Computed values

rhombohedral ScCu3AuSn (R3m)
functional: r²SCAN
DOS within ~0.4 eV of EF: 0.505 states/eV per atom
maximum zone-centre vibrational frequency of the computational cell: 282.8 1/cm

orthorhombic Nb3CuAu2Zn6 (Cmmm)
functional: BEEF-vdW
DOS within ~0.4 eV of EF: 0.430 states/eV per atom
ΔH_mix relative to NbCuZn2 (P4/mmm) and NbAuZn2 (P4/mmm): -6.140 meV atom⁻¹